Simulation summary

(110) Heusler DyAg2In surface, film 4.9 angstroms in thickness by PBEsol+D3(BJ)+U (remark: doubtful: it includes the strain energy of another functional's geometry) -> surface energy σ 0.77 J/m^2
rhodium platinum antimonide RhPt3Sb8 in #148, (0001) surface, film 11.1 angstroms in thickness by PET-OMat-S (machine-learned potential) -> surface energy σ 0.84 J/m^2
Fe2CoNi2 in R-3m, (10-11) surface, 8.5 Å film by r2SCAN meta-GGA (remark: doubtful: the cells may differ in a second way, such as a distortion that only some of them made, so their differences needn't come from the stated change) -> surface energy σ 2.38 J/m^2
VPd in P4/mmm, (110) surface, 9.4 Å film by HSE06 hybrid DFT (remark: doubtful: it includes the strain energy of another functional's geometry) -> surface energy σ 2.33 J/m^2
vanadium tungsten germanide VWGe4 in #123, (110) surface, film 4.6 angstroms in thickness by GGA-PBEsol -> surface energy σ 1.73 J/m^2
silver thallium sulfide AgTlS in #62, (010) surface, film 6.5 angstroms in thickness by DFT-LDA (remark: doubtful: it includes the strain energy of another functional's geometry) -> surface energy σ 0.44 J/m^2
(100) ordered SnS0.2Se0.8 surface in #12, film 6.0 angstroms in thickness by PET-OMat-S (machine-learned potential) -> surface energy σ 0.28 J/m^2
(110) intermetallic TiVAl2 surface in #123, film 5.8 angstroms in thickness by r²SCAN+rVV10 (remark: doubtful) -> surface energy σ 1.90 J/m^2
(100) intermetallic Co4Ni8Cu surface in #12, film 3.9 angstroms in thickness by PET-OMat-S (machine-learned potential) -> surface energy σ 2.55 J/m^2
(10-10) intermetallic Sr2RuGa3 surface in #194, film 14.9 angstroms in thickness by PET-OMAD-S (machine-learned potential) -> surface energy σ 0.60 J/m^2
Co2PdNi5 in R3m, (11-20) surface, 5.0 Å film by EAM (force field) -> surface energy σ 1.97 J/m^2
(11-20) intermetallic Ru2Co3Ni surface in #156, film 7.8 angstroms in thickness by PET-OMat-S (machine-learned potential) -> surface energy σ 2.54 J/m^2
Co2Pt2NiAl in C2/m, (010) surface, 7.4 Å film by MS-B86bl (remark: doubtful: it includes the strain energy of another functional's geometry) -> surface energy σ 2.05 J/m^2
(0001) copper germanide surface in #194, film 12.5 angstroms in thickness by r²SCAN+rVV10 -> surface energy σ 1.30 J/m^2
zirconium nickel boride ZrNi5B2 in #71, (100) surface, film 8.4 angstroms in thickness by HSE03 (remark: doubtful: it includes the strain energy of another functional's geometry) -> surface energy σ 2.43 J/m^2
silver copper tin selenide Ag2CuSnSe4 in #121, (100) surface, film 11.4 angstroms in thickness by r2SCAN meta-GGA -> surface energy σ 0.54 J/m^2
yttrium hafnium phosphide Y2HfP3 in #139, (100) surface, film 11.6 angstroms in thickness by HSE06 hybrid DFT (remark: doubtful: it includes the strain energy of another functional's geometry) -> surface energy σ 1.51 J/m^2
barium oxide BaO3 in #41, (010) surface, film 14.3 angstroms in thickness by DFT-LDA (remark: doubtful: it includes the strain energy of another functional's geometry) -> surface energy σ 0.49 J/m^2
(100) intermetallic Ca2Pt2Sn surface in #71, film 4.4 angstroms in thickness by r²SCAN+SOC (remark: doubtful: it includes the strain energy of another functional's geometry) -> surface energy σ 0.95 J/m^2
(110) intermetallic V8Ir surface in #139, film 12.6 angstroms in thickness by HSE06 hybrid DFT (remark: doubtful: it includes the strain energy of another functional's geometry) -> surface energy σ 3.09 J/m^2
Ba2Pt in R-3m, (11-20) surface, 13.5 Å film by r²SCAN+SOC -> surface energy σ 0.53 J/m^2
zirconium nitride Zr3N2 in #160, (11-20) surface, film 9.6 angstroms in thickness by r2SCAN meta-GGA -> surface energy σ 2.20 J/m^2
Zr4GaSnC2 in P-6m2, (11-20) surface, 6.6 Å film by DFT-LDA (remark: doubtful: it includes the strain energy of another functional's geometry) -> surface energy σ 2.19 J/m^2
(010) Al2B3As3Sb2 surface in #44, film 7.5 angstroms in thickness by PET-MAD-S 1.6 (machine-learned potential) (remark: doubtful: the cells may differ in a second way, such as a distortion that only some of them made, so their differences needn't come from the stated change) -> surface energy σ 0.84 J/m^2